First-principles data

- reaction chd* → cyclo[CH2CHCHCHCHCH]* + H* on Ir(111) precovered with 3.1 acac per nm², 1.61 nm² cell, acac: acetylacetonate, chd: 1,3-cyclohexadiene: optB88-vdW//rev-vdW-DF2 (remark: the same calculation in rev-vdW-DF2 missed its lab check on clean surfaces' barriers; the layer has a lower arrangement that the search missed; the layer rearranges into a higher form than its reference, and a lower one may exist; the search may have missed a lower arrangement of the layer) activation barrier from the adsorbed reactant 1.25 eV, energy of the transition state relative to the gas-phase reactant 0.70 eV